Computed values

| Formula | Space group | Case | Theory | Remark | Result |
|---|---|---|---|---|---|
| AgZnAlO3 | P2_1/m, no. 11 | - | r2SCAN | - | net magnetic moment μ 0.00 Bohr magnetons per atom |
| Mn3IrC | Pm-3m | - | r2SCAN | - | calculated band-gap energy 0.00 eV |
| BaZrN2 | P4/nmm, no. 129 | (001) facet | r2SCAN | - | surface energy γ 0.60 J m⁻² |
| K5Sr3Nb4Mo4O24 | C2, no. 5 | - | PBEsol | - | incompressibility 198 GPa |
| Al2BN3 | P2_1, no. 4 | non-spin-polarized | r2SCAN | - | calculated minimum direct energy gap 2.74 eV |
| MnTiO3 | R3c | - | r2SCAN+U | - | calculated band-gap energy 2.38 eV |
| KSbN2 | I-42d, no. 122 | - | r2SCAN+rVV10 | - | incompressibility 69 GPa |
| Ni2TaSi | P63/mmc | - | r2SCAN | the magnetic order is undecided | net magnetic moment μ 0.30 Bohr magnetons per atom |
| Ca3N2 | P6_3/mmc, no. 194 | - | r2SCAN | - | net magnetic moment μ 0.00 Bohr magnetons per atom |
| HfTiReAu | P4/nmm | - | r2SCAN | - | shear modulus 56 GPa; Young's modulus 151 GPa |
| YNiNbO5 | P-1, no. 2 | - | r2SCAN+U | - | ΔEf -2.91 eV per atom |
| BaSnMoO6 | Pc, no. 7 | - | r2SCAN | - | density 5.41 g/cm3; formation energy ΔEcp relative to the most competing phases 59 meV/atom; atomization energy per atom 5.51 eV per atom |
| Al2C | P-3, no. 147 | - | r2SCAN | - | ΔEf -0.11 eV per atom |
| MoGa2As4 | P-6m2, no. 187 | - | r2SCAN | - | net magnetic moment μ 0.00 Bohr magnetons per atom |
| YMgFe2 | R3m, no. 160 | - | r2SCAN | - | largest local moment 2.79 μ_B; Js 0.00 T; magnitude of the spin polarization at the Fermi level 0.00 %; E(lowest non-FM order) − E(FM) -19 meV per magnetic atom |
| Ba3Y8ZnO16 | P-4m2, no. 115 | - | r2SCAN | - | cell volume per atom 16.8 Å³/atom |
| LaMnNi2 | Cmcm, no. 63 | - | r2SCAN | the magnetic order is undecided | Js 0.74 T; magnitude of the spin polarization at the Fermi level 5 %; E(lowest non-FM order) − E(FM) 4 meV per magnetic atom |
| YMn3O5 | P6_3/mmc, no. 194 | - | HSE06 | - | calculated minimum direct energy gap 1.81 eV |
| Tb2FeNiC2 | P4_2/mcm, no. 132 | - | r2SCAN | 4f moments left out | largest local moment 1.82 μ_B; Js 0.00 T; E(lowest non-FM order) − E(FM) -89.5 meV per magnetic atom |
| Co2RhSb3 | P6_3/mmc, no. 194 | - | PET-OMat, harmonic, on a structure that the potential relaxed and DFT didn't | - | minimum optical mode frequency at Γ from a machine-learning force field (MLFF, imaginary modes negative) 57 1/cm; maximum phonon frequency at Γ from a machine-learned interatomic potential (no NAC) 245 1/cm; phonon ω_min over cell-doubling q (ML potential, < 0 if imaginary) 30 1/cm; MLIP minimum phonon frequency ω_min (negative if imaginary, otherwise 0) 0 1/cm; MLIP maximum phonon frequency 250 1/cm; average phonon frequency from a machine-learning interatomic potential 145 1/cm |
| Ti4CoNi | F-43m, no. 216 | - | r2SCAN | - | shear modulus 47 GPa; Young's modulus 128 GPa |
| FeHfNS2 | P3m1, no. 156 | - | r2SCAN+rVV10 | - | cell volume per atom 16.4 Å³/atom |
| VFeSi | Pnma, no. 62 | double counting: fixed, bands: pbesol, kelvin: 600 | PBEsol+DMFT at 600 K with a fixed double counting, paramagnetic | - | band gap of the paramagnetic state from DMFT 0.0 eV; effective mass enhancement from dynamical mean-field theory 2.60; linear specific-heat coefficient γ (DMFT, per f.u.) 34.5 mJ/(mol K²); largest screened local moment along one axis from paramagnetic DMFT 1.00 μ_B; maximum DMFT instantaneous local moment √⟨m_z²⟩ 1.90 μ_B |
| BiMoSbSe5 | R3m, no. 160 | - | r2SCAN+rVV10 | - | net magnetic moment μ 0.00 Bohr magnetons per atom |